First-principles data

## reaction Ir(C2H4)2(Cp)* → Ir(cyclo[CCHCHCHCH])(C2H4)2* + H* on Ir(111) precovered with 5.6 NH per nm², surface cell area 1.61 nm²
harmonic transition-state theory on r2SCAN+rVV10//rev-vdW-DF2 results
remark: the same calculation in rev-vdW-DF2 missed its lab check on clean surfaces' barriers; counts from the reactant's rearranged layer; the search may have missed a lower arrangement of the layer; may be too fast, as any rise to the separated fragments isn't counted
log10(reaction probability per collision from the gas) at 300 °C, site blocking by the layer ignored: -0.1

## reaction Ru(cod)(CO)3* → Ru(CO)3* + cod* on Ru(0001) precovered with 7.5 NH per nm², 1.59 nm² cell, cod: 1,5-cyclooctadiene
harmonic transition-state theory on RPBE//rev-vdW-DF2 results
remark: the layer has a lower arrangement that the search missed; only an estimate, as no saddle converged; may be too fast, as any rise to the separated fragments isn't counted
log10(reaction probability per collision from the gas) at 300 °C, site blocking by the layer ignored: -16.0

## the reaction CH3CH2I* → CH2CH2I* + H* on Mo(110) precovered with 1.7 C6H6 per nm², 1.75 nm² cell
harmonic transition-state theory on rev-vdW-DF2 results
remark: this method missed its lab check on clean surfaces' barriers; any barrier to entering the layer is left out; the saddle is mainly another motion than the bond's breaking; may be too fast, as any rise to the separated fragments isn't counted; a reactant or product has no intact minimum; further bonds break past the saddle
log10(reaction probability per collision from the gas) at 300 °C, site blocking by the layer ignored: 0.0

## reaction Cu(Me-amd)* → Cu(CH3NC(CH3)NCH2)* + H* on Al-terminated θ-CuAl2(001) precovered with 6.2 C2H5 per nm², 1.46 nm² cell, Me-amd: N,N'-dimethylacetamidinate
harmonic transition-state theory on rev-vdW-DF2 results
remark: this method missed its lab check on clean surfaces' barriers; the layer has a lower arrangement that the search missed; the surface itself rearranges; the layer rearranges into a higher form than its reference, and a lower one may exist; may be too fast, as any rise to the separated fragments isn't counted
log10(reaction probability per collision from the gas) at 300 °C, site blocking by the layer ignored: -0.1

## RhH(PF$_{3}$)$_{4}$* dissociation to Rh(PF$_{3}$)$_{4}$* + H* on H/Rh(111) with an initial coverage of 7.6 H atoms/nm², surface cell area 1.57 nm²
harmonic transition-state theory on RPBE//rev-vdW-DF2 results
remark: may be too fast, as any rise to the separated fragments isn't counted
log10(reaction probability per collision from the gas) at 300 °C, site blocking by the layer ignored: -19.5

## reaction NiCp2* → Ni(Cp)* + (Cp)* on Ni/Si-terminated NiSi(111) precovered with 3.9 I per nm², surface cell area 1.54 nm²
harmonic transition-state theory on optB88-vdW//rev-vdW-DF2 results
remark: the same calculation in rev-vdW-DF2 missed its lab check on clean surfaces' barriers; the layer rearranges into a higher form than its reference, and a lower one may exist; any barrier to entering the layer is left out; DFT didn't follow the whole path; may be too fast, as any rise to the separated fragments isn't counted
log10(reaction probability per collision from the gas) at 300 °C, site blocking by the layer ignored: -3.6

## surface reaction SiH$_{3}$CH$_{3}$* → SiH$_{2}$CH$_{3}$* + H* on silicon-terminated TaSi$_{2}$(10-12) precovered with 7.9 CH$_{3}$O/nm², surface cell area 1.53 nm²
harmonic transition-state theory on r2SCAN+rVV10//rev-vdW-DF2 results
remark: the same calculation in rev-vdW-DF2 missed its lab check on clean surfaces' barriers; the layer has a lower arrangement that the search missed; the surface itself rearranges; counts from the reactant's rearranged layer; the top may be too high, as its layer is in a higher form than the reactant's; the search may have missed a lower arrangement of the layer; may include a further rebuilding of the surface; the barrier may be far too high, as the top wasn't joined to the reactant; any barrier to entering the layer is left out; no saddle, as the path falls straight to the products
log10(reaction probability per collision from the gas) at 300 °C, site blocking by the layer ignored: -3.4

## the reaction H2O* → OH* + H* on Si-terminated Mo3Si(110) precovered with 17.7 O per nm², 1.35 nm² cell
harmonic transition-state theory on r2SCAN+rVV10//rev-vdW-DF2 results
remark: the same calculation in rev-vdW-DF2 missed its lab check on clean surfaces' barriers; the layer has a lower arrangement that the search missed; the barrier may be far too high, as the path may not begin at the reactant's lowest pose; the surface itself rearranges; counts from the reactant's rearranged layer; the top may be too high, as its layer is in a higher form than the reactant's; may include a further rebuilding of the surface; only an estimate, as no saddle converged; may be too fast, as any rise to the separated fragments isn't counted
log10(reaction probability per collision from the gas) at 300 °C, site blocking by the layer ignored: -11.4

## SiH$_{3}$Cl* → SiH$_{3}$* + Cl* on the Ni-terminated (100) surface of δ-Ni$_{2}$Si (b < a < c setting) with 5.7 CO/nm² preadsorbed, surface cell area 1.05 nm²
harmonic transition-state theory on optB88-vdW//rev-vdW-DF2 results
remark: the same calculation in rev-vdW-DF2 missed its lab check on clean surfaces' barriers; the barrier may be too high, as the path starts above the reactants' lowest state; the layer rearranges into a higher form than its reference, and a lower one may exist; no saddle was found on the path
log10(reaction probability per collision from the gas) at 300 °C, site blocking by the layer ignored: -0.2

## NbCl$_{5}$(ads) → NbCl$_{4}$(ads) + Cl(ads) on NbSi$_{2}$(10-12) (Si termination, I precoverage 5.2 nm⁻²), surface cell area 1.53 nm²
harmonic transition-state theory on optB88-vdW//rev-vdW-DF2 results
remark: the same calculation in rev-vdW-DF2 missed its lab check on clean surfaces' barriers; any barrier to entering the layer is left out; only an estimate, as no saddle converged; may be too fast, as any rise to the separated fragments isn't counted
log10(reaction probability per collision from the gas) at 300 °C, site blocking by the layer ignored: 0.0

## reaction NiCp(NO)* → Ni(cyclo[CCHCHCHCH])(NO)* + H* on Al/Ni-terminated NiAl(110) precovered with 10.7 H per nm², surface cell area 0.94 nm²
harmonic transition-state theory on rev-vdW-DF2 results
remark: this method missed its lab check on clean surfaces' barriers; the barrier may be too high, as the path starts above the reactants' lowest state; the layer rearranges into a higher form than its reference, and a lower one may exist; may be too fast, as any rise to the separated fragments isn't counted
log10(reaction probability per collision from the gas) at 300 °C, site blocking by the layer ignored: -7.7

## reaction Sc(MeCp)3* → Sc(cyclo[C(CH2)CHCHCHCH])(MeCp)2* + H* on Al/Sc-terminated Al3Sc(111) precovered with 2.0 (MeCp) per nm², surface cell area 2.03 nm²
harmonic transition-state theory on rev-vdW-DF2 results
remark: this method missed its lab check on clean surfaces' barriers; the surface itself rearranges; any barrier to entering the layer is left out; may be too fast, as any rise to the separated fragments isn't counted
log10(reaction probability per collision from the gas) at 300 °C, site blocking by the layer ignored: -5.5

## the reaction AlH(CH3)2* → Al(CH3)2* + H* on Al/Ir-terminated IrAl(110) precovered with 7.8 CH3 per nm², 1.02 nm² cell
harmonic transition-state theory on rev-vdW-DF2 results
remark: this method missed its lab check on clean surfaces' barriers; the surface itself rearranges; the layer rearranges into a higher form than its reference, and a lower one may exist; any barrier to entering the layer is left out
log10(reaction probability per collision from the gas) at 300 °C, site blocking by the layer ignored: -9.6

## decomposition of RuF5* to RuF4* + F* on Ru/Si-terminated RuSi(110) in the CsCl structure type, preloaded with 10.3 H/nm², supercell area of 0.97 nm²
harmonic transition-state theory on rev-vdW-DF2 results
remark: this method missed its lab check on clean surfaces' barriers; the barrier may be far too high, as the path may not begin at the reactant's lowest pose; the layer rearranges into a higher form than its reference, and a lower one may exist; the barrier may be far too high, as the top wasn't joined to the reactant; no saddle, as the path falls straight to the products; may be too fast, as any rise to the separated fragments isn't counted
log10(reaction probability per collision from the gas) at 300 °C, site blocking by the layer ignored: 0.0

## IrCl(CO)$_{3}$* ⟶ Ir(CO)$_{3}$* + Cl* on a 7.6 nm⁻² Si-precovered, Si-terminated IrSi(011) surface (b < a < c), surface cell area 1.57 nm²
harmonic transition-state theory on RPBE//rev-vdW-DF2 results
remark: no saddle, as the path falls straight to the products; may be too fast, as any rise to the separated fragments isn't counted
log₁₀ of the surface reaction probability per collision from the gas phase at 300 °C: 0.0

## decomposition of SiH$_{2}$I$_{2}$* to SiHI$_{2}$* + H* over silicon-terminated tetragonal WSi$_{2}$(112) with preadsorbed iodine (5.6 atoms/nm²), surface cell area 1.24 nm²
harmonic transition-state theory on optB88-vdW//rev-vdW-DF2 results
remark: the same calculation in rev-vdW-DF2 missed its lab check on clean surfaces' barriers; the layer has a lower arrangement that the search missed; the barrier may be too high, as the path starts above the reactants' lowest state; the surface itself rearranges; the layer rearranges into a higher form than its reference, and a lower one may exist; may include a further rebuilding of the surface; a lower path, on which other bonds change too, may exist
log10(reaction probability per collision from the gas) at 300 °C, site blocking by the layer ignored: -20.1

## the reaction SiH3N(CH3)2* → SiH2N(CH3)2* + H* on Co/Si-terminated CoSi(100) precovered with 8.5 Cl per nm², 1.17 nm² cell
harmonic transition-state theory on RPBE//rev-vdW-DF2 results
remark: the surface itself rearranges; the layer rearranges into a higher form than its reference, and a lower one may exist; any barrier to entering the layer is left out; may be too fast, as any rise to the separated fragments isn't counted
log10(reaction probability per collision from the gas) at 300 °C, site blocking by the layer ignored: -21.1

## the reaction Ru(acac)2(CO)2* → Ru(CH3C(O)CC(CH3)O)(acac)(CO)2* + H* on Al-terminated RuAl(100) precovered with 22.3 Ru per nm², 1.61 nm² cell, acac: acetylacetonate
harmonic transition-state theory on r2SCAN+rVV10//rev-vdW-DF2 results
remark: the same calculation in rev-vdW-DF2 missed its lab check on clean surfaces' barriers; the program warned about an electronic state; the search may have missed a lower arrangement of the layer; may be too fast, as any rise to the separated fragments isn't counted
log₁₀ of the surface reaction probability per collision from the gas phase at 300 °C: 0.0